First-principles data

1. PAsO4 in Pnma, no. 62, -3% biaxial strain parallel to (100): LDA mean electron effective mass 1.21 electron masses
2. Au3AsS3 in R3m: r²SCAN mean electron effective mass 0.27 electron masses
3. BAlAsSb in R3m, no. 160: GGA-PBEsol mean electron effective mass 0.32 electron masses
4. ordered ZnS0.75Se0.25 in P3m1, no. 156, +2% [11-20] uniaxial strain: GGA-PBEsol mean electron effective mass 0.15 electron masses
5. perovskite NaZnF3: GGA-PBE mean electron effective mass 0.50 electron masses
6. AgLiTaNbO6 in R3, no. 146: r²SCAN (remark: doubtful) mean electron effective mass 1.55 electron masses
7. ordered LiTa0.5Nb0.5O3 in R-3, no. 148, +1.5% biaxial strain parallel to (0001): GGA-PBEsol mean electron effective mass 0.60 electron masses
8. ZnGeO2 in Cmc2_1, no. 36: LDA mean electron effective mass 0.35 electron masses
9. GeZr2O6 in C2, +1.5% uniaxial strain along [001], other dimensions held: GGA-PBE mean electron effective mass 0.72 electron masses
10. In2GeSiO7 in Cm, no. 8: WC mean electron effective mass 0.29 electron masses
11. In4TeSeS2, sheet: GGA-PBEsol mean electron effective mass 0.20 electron masses
12. ordered Mg0.5Zn0.5O in R3m, no. 160: PBEsol+D3(BJ) mean electron effective mass 0.24 electron masses
13. KNbWO6 in Imma, no. 74: r²SCAN mean electron effective mass 0.77 electron masses
14. HfSn3S2Se6 in P3m1, no. 156: LDA mean electron effective mass 0.49 electron masses
15. YLu2AlN4 in R3m, no. 160: GGA-PBE (remark: doubtful: the gap is so narrow that the bands may be inverted) mean electron effective mass 0.22 electron masses
16. Ag2PbPI in P3m1, no. 156: rev-vdW-DF2 mean electron effective mass 0.15 electron masses